Within r2SCAN with semicore states, an O atom (bonded to 3 Ga at 1.85 to 1.97 Å) in Ga2O3 with an amorphous structure (defect-free quenched configuration #6) (remark: such values missed their lab check; a learned potential made the glass; the sign means little, as η is near 1) is found to have a C_Q (e²qQ/h) of ¹⁷O of -3.79 MHz.

Within HSE06, an O vacancy adjacent to the Si(001)/SiO2 interface in model 3 (4.2 Å from interface 1 in a-SiO2, coordinated by 2 Si) (remark: one site in one model; shallow levels aren't counted) is found to have a defect charge stable across the Si bandgap of 0.00 e.

Within r2SCAN ΔSCF, an O atom (bonded to 1 Al at 1.84 Å and 3 W at 2.10 to 2.21 Å; 3.3 Å from the defect's centre; 1.3 Å outside the electrode's outer plane) at an O vacancy (1.4 Å outside the electrode's outer plane) in a stack of amorphous Al2O3 capacitor with W(110) electrodes and 6.2 excess O atoms per nm² (remark: atoms' shifts narrowly missed their lab check; one small model of the interface; the stack has a lower, rebuilt form; the shift's zero is unsure by a few tenths of an eV) is found to have a shift in the oxygen 1s core-electron binding energy from its mean between 3 and 5.5 Å from the metal in defect-free amorphous Al2O3 of -0.63 eV.

An In atom (neighbours O at 2.14, 2.17, 2.19, 2.23, 2.30 and 2.34 Å; nearest metal In at 3.10 Å; 2.68 Å from the defect) at interstitial H (charge +1; as a hydroxyl; nearest metals In at 2.4 Å, In at 2.4 Å, In at 2.7 Å, Ga at 2.7 Å and Ga at 2.9 Å) in amorphous InGaO_x (In/Ga = 2/1) was studied in r2SCAN (remark: not checked against measurements; a learned potential made the glass; without the cell's charged background, about 0.2 eV higher per unit of positive charge; with the core hole its sign may differ), where its ΔEB(In 1s, initial state) with respect to the pristine-film In average equals 0.28 eV and its In 1s binding energy shift in the initial-state approximation, relative to the same atom without the defect equals 0.21 eV.

Within PBEsol, the band of the rock of CH3 bonded to C (mixed with the bend of CH bonded to two C and N; the 4th highest in wavenumber of 8 such; 2 modes per cell) at the reacting site after the step SiH3(NiPr2) → SiH3* + NiPr2* on bare Mo(110) (1.1 nm² cell) (remark: not checked against measurements; the product may have lower forms) is found to have an infrared intensity per cell for polarization perpendicular to the surface of 0.2 km/mol.

An O atom (bonded to 4 In; 3.21 Å from the defect) at an O vacancy holding two H (charge +2; as one H on metal and a hydroxyl; the missing O was bonded to 3 In; nearest metals In at 1.9 Å, In at 2.2 Å, In at 2.7 Å, In at 3.1 Å and In at 3.3 Å) in amorphous InZnO_x (In/Zn = 5/1) was studied in r2SCAN (remark: such values missed their lab check; a learned potential made the glass; the sign means little, as η is near 1), where its C_Q (e²qQ/h) of ¹⁷O equals -2.60 MHz and its η (EFG) equals 0.95.

Be_B–V_B in cubic BAs (F-43m) (ground-state configuration in each charge state) was studied in HSE06 (remark: the spin is unsure; it may have changed its form; not checked against measurements), where its change in defect formation energy at -1.5% volumetric strain under hydrostatic deformation, charge state 0 equals 30 meV, its change in defect formation energy at -2% biaxial strain in the (001) plane, most favorable orientation, charge state 0 equals -495 meV and its change in defect formation energy at +2% biaxial strain in the (001) plane, most favorable orientation, charge state 0 equals -318 meV.

Within PBEsol, the band of the bend of SiH bonded to three Si (4 modes per cell) beside the reacting site before the step Ge2H6(g) → GeH3* + GeH3* (at two bonded surface atoms (bare Si and bare Ge)) on otherwise H-covered Si(110) (1.3 nm² cell) (remark: not checked against measurements) is found to have an infrared intensity per cell for polarization perpendicular to the surface of 1.6 km/mol.

Within HSE06, F_O–H_i in corundum (Al2O3) (spin state with total moment 1 μB for defect charge -1 and 0 μB for defect charge -2, metastable form of the defect at charge -1) (remark: one charge is never the lowest (negative U); it has rearranged away from the named sites; such values missed their lab check) is found to have an E_rel (q = -1, from the q = -2 geometry) of 2.17 eV, a Huang–Rhys factor on the q = -1 potential energy surface, starting from the q = -2 structure of 54, a 1D effective phonon energy ħΩ, charge -1, -1/-2 CCD of 36 meV, an E_rel (q = -2, from the q = -1 geometry) of 1.95 eV, a Huang–Rhys factor on the q = -2 potential energy surface, starting from the q = -1 structure of 41 and a 1D effective phonon energy ħΩ, charge -2, -1/-2 CCD of 42 meV.

Within RPBE//r2SCAN+rVV10, the reaction O-InMe2* + O3 → O-InMe(OOOMe)* (oxidant's insertion; following O-H* + InMe3 → O-InMe2* + CH4; the grafted In is bonded to one O and one OH of the surface) on hydroxylated cubic bixbyite In2O3(111) with 3.4 bridging OH groups per nm² (1.78 nm² slab cell) (remark: not checked against measurements; a barrierless path may exist; one determinant describes ozone poorly; the saddle may be that of another motion; the surface has already gained unpaired spins) is found to have an Ea (relative to the adsorbed state) of 0.03 eV.

C_O–K_i in alpha-quartz SiO2 (spin state with total moment 2 μB for defect charge +1 and 1 μB for defect charge 0, metastable form of the defect at charge +1) was studied in HSE06 (remark: a lower electronic state was found; one vibration describes it poorly; such values missed their lab check), where its Huang–Rhys factor on the q = +1 potential energy surface, starting from the q = 0 structure equals 63, its 1D effective phonon energy ħΩ, charge +1, +1/0 CCD equals 26 meV, its Huang–Rhys factor on the q = 0 potential energy surface, starting from the q = +1 structure equals 35, its 1D effective phonon energy ħΩ, charge 0, +1/0 CCD equals 35 meV and its full width at half maximum of the emission band at 0 K for electron capture at charge +1 equals 0.50 eV.

The recoil ejection of WCl from the surface of initially bare W(110), then modified (added Cl: 7.1 per nm²) (kick along the outward normal to the group WCl as a whole with ligands that it shared with its neighbours, which has 10 W-W, 1 W-Cl and 2 Cl-W bonds to the surface and whose W lies 1.93 Å below the highest atom, 0.85 nm² cell at 0 K, one trajectory after a recoil of 12.68 eV) was studied in r2SCAN molecular dynamics, where its ΔE_pot(t = 176.33 fs) equals 9.89 eV, its ΔE_pot(t = 241.58 fs) equals 10.34 eV and its ΔE_pot(t = 330.89 fs) equals 10.39 eV.

The reaction Ge-S + NH3 → Ge-NH2 + H-S of one molecule with one Ge-S bond in amorphous-phase GeS2 (minimum over the sampled bonds of this type) was studied in r2SCAN+rVV10 (remark: this method missed its lab check on reaction energies; a learned potential made the glass; includes a settling of the glass itself), where its reaction energy relative to the gas-phase molecule and the pristine glass (negative = exothermic) equals -0.91 eV.

Within optB88-vdW//rev-vdW-DF2, the reaction Si3H8* → SiH3SiH2* + SiH3* on Si-terminated CoSi2(111) precovered with 9.0 Cl per nm² (1.12 nm² cell) (remark: the same calculation in rev-vdW-DF2 missed its lab check on clean surfaces' barriers; the surface itself rearranges; may include a further rebuilding of the surface; only an estimate, as no saddle converged; it binds differently on the clean surface) is found to have a coverage-induced shift of the transition-state energy from its clean-surface value, both relative to the gas phase of 1.93 eV.

Within DD-PBE0 on HSE06 geometries, Sc_Hf–Y_Zr in ordered Hf0.5Zr0.5O2 (Pc) (polar orthorhombic phase, Hf and Zr in alternate (001) planes, charge -1, spin 1/2, about C1 symmetry, nucleus: O with 2 Hf at 2.04 to 2.24 Å and 1 Zr at 2.18 Å, 2.45 Å from the atom with the most spin) (remark: this charge is never the stable one) is found to have a ¹⁷O isotropic hyperfine coupling constant of -25.9 MHz, an electron–nuclear dipolar coupling constant T for ¹⁷O (A∥ = A_iso + 2T) of -28.0 MHz, an oxygen-17 quadrupole coupling constant (QCC) of -2.70 MHz and a Voronoi atomic spin population ρ of 0.167 electrons.

Ruddlesden-Popper Sr5Ti4O13 with 1 Ba for Sr in 2 formula units (stress-free, space group Amm2, the ideal Ruddlesden-Popper cell's axes a ≤ b, single domain at 0 K and fixed strain) was studied in r2SCAN+rVV10 with PBEsol's Born charges and ε∞ (remark: this method missed its lab check; functionals disagree on whether it's polar; its symmetry isn't settled), where its differential permittivity along a averaged over fields from −1 to +1 MV/cm equals 179, its dielectric polarisation induced along a by a 1 MV cm⁻¹ field equals 15.74 μC/cm² and its stored energy density ∫E dP from 0 to 1 MV/cm along a equals 4.82 J/cm³.

isolated NO molecule on an unsupported 1H-MoS2 monolayer containing a vacancy of one Mo together with all six of its S neighbours (split apart and chemisorbed) was studied in rev-vdW-DF2 on r2SCAN+rVV10 geometries (remark: one such state, which may not be the lowest), where its M_tot (spin) equals 1 Bohr magnetons.

Al_Si–N_O in Si2N2O (Cmc21) (charge 0, spin 1, about C1 symmetry, nucleus: N with 3 Si at 1.70 to 1.73 Å, 2.71 Å from the atom with the most spin) was studied in r2SCAN on HSE06 geometries (remark: in a test radical the isotropic part was over 25% off the all-electron value), where its isotropic ¹⁴N hfcc equals 3.99 MHz and its axial part b of the ¹⁴N hyperfine interaction (A∥ = a_iso + 2b) equals 1.85 MHz.

Within PBEsol ΔSCF on r2SCAN+rVV10 geometries, a C atom (in C4H10AlO; bonded to 3 H and C; one of 2 alike) of the adsorbed product of the step AlMe2(OiPr) → AlMe(OiPr)* + Me* on clean wurtzite ZnO(10-10) (areal coverage of 0.75 per square nanometer) (remark: its lab check passed, but had no case like this; the product may have lower forms) is found to have a binding energy Eb of the carbon 1s level with respect to the vacuum level of the surface without adsorbates (calibrated to one measured line) of 289.75 eV.

Within HSE06, Cu_Zn–V_Zn in zincblende ZnS (in the most stable geometry along its diffusion pathway) (remark: not checked against measurements) is found to have a relaxation volume in charge state -2 with the Fermi level at the valence band maximum of -8.2 Å^3 and a trace of the relaxation volume tensor for q = -2, EF at the CBM of -28.5 Å^3.

Within r2SCAN, interstitial hydrogen in amorphous indium tin oxide (In:Sn = 5:1) (charge state -1, H forms a hydroxyl on an O with three In neighbours (2.22, 2.22, 2.49 Å), nearest other O 1.59 Å from H) (remark: a learned potential made the glass; this method's wavenumbers just missed their lab check) is found to have a ν_O-H (harmonic) of 2796 cm-1, an O–H distance of 1.012 angstrom and a Bader charge on H of 0.60 e.

an Al vacancy near the pseudomorphic Al0.5Ga0.5N/GaN(0001) interface (1.6 Å deep on the Al0.5Ga0.5N side of interface 1 with Ga-polar (0001) GaN, 4 N neighbours) was studied in HSE06 (remark: one site in one model; the defect moves or rebonds away from this site), where its net spin moment of the cell at charge +2 equals 1 Bohr magnetons, its d_min(N–N) across the vacancy, q = +2 equals 1.42 angstrom and its Hirshfeld spin moment of the N atom carrying the most spin, charge state +2 equals 0.58 Bohr magnetons.

The reaction Si-H + HBr → Si-Br + H2 of one molecule with one Si-H bond in amorphous hydrogenated silicon with 10 at.% hydrogen content (simulated as H12Si108) (at a 1.5 Å bond chosen as representative, where the Si under attack has one H neighbor at 1.50 Å and three Si at 2.38, 2.39 and 2.41 Å, and the leaving H is bound to 1 Si) was studied in r2SCAN+rVV10 (remark: not checked against measurements; a learned potential made the glass; some cells of the glass have a lower form), where its insertion energy of the intact molecule from the gas phase to a site beside the bond in the empty glass equals 1.15 eV.

Within RPBE on r2SCAN geometries, Ga diffusion by exchange with a vacancy in ZrSi2 (Cmcm) (substitutional on the Si site, bound to V_Si, lattice parameters c < a < b) (remark: not checked against measurements; activation energies built on it missed their lab check) is found to have an activation energy for migration within the (010) plane of 1.13 eV, an upper-bound activation energy for migration in three dimensions of 1.76 eV and a highest saddle-point energy for solute jumps, relative to the most stable solute–vacancy pair of 0.78 eV.